The band of the Si-O stretch of OH bonded to Ga and Si (one mode per cell) at the reacting site after the step O-H* + GaMe3 → O-GaMe2* + CH4 on (101) surface of α-cristobalite SiO₂ with 4.9 Q³ silanols/nm² (cell covering 1.6 square nanometres) was studied in r²SCAN+rVV10 (remark: not checked against measurements; the product may have lower forms), where its infrared intensity per cell for polarization perpendicular to the surface equals 46 km/mol.